Computed values

GaScCu2O4 (No. 164), Sc_Ga center, in the growth limit that most favours this defect; r2SCAN with HSE06 band edges; defect formation energy at the valence band maximum (q = 0) 0.01 eV
TiBa2S4 (No. 62), (010)-oriented surface, S-terminated, with Ba2TiS2 beneath; r2SCAN+rVV10; outward relaxation of surface S atoms relative to the slab center -0.11 angstrom
C15H10Cl2O (P-1), C vacancy, site 2i at 0.42 0.48 0.32; r2SCAN+rVV10 with HSE06 band edges; trap level Et − Ev (1+/0) 0.14 eV; trap depth Ec − Et (1+/0) 2.82 eV
molybdenite (molybdenum(IV) sulfide) (No. 194), F_S center; DD-RSH-CAM (remark: The perfect crystal gains by a distortion that a defect or a carrier set off in another calculation, so it is probably unstable at 0 K, and these numbers are for the undistorted form); trap level Et − Ev (1+/0) 0.48 eV; trap depth Ec − Et (1+/0) 0.91 eV; trap level Et − Ev (0/1-) 1.38 eV; trap depth Ec − Et (0/1-) 0.01 eV